DFT results

## hexagonal La2O3, Hf-on-La substitution paired with an Al-on-La substitution, charge -1, C1 symmetry
HSE06 at r²SCAN's lattice results
mean distance from Al to 4 O neighbours (for the defect's Al): 1.790 Å